{"formula": "B2 TiRu", "sg": "Pm-3m", "case": "-0.8% biaxial strain in the (001) plane", "xc": "PBE", "remark": "without LO-TO splitting", "highest zone-center phonon frequency [cm-1]": 226}
{"formula": "thallium indium sulfide-II", "case": "+2.25% shear, axes [0001] and [11-20]", "xc": "PBEsol", "remark": "without LO-TO splitting", "highest zone-center phonon frequency [cm-1]": 270}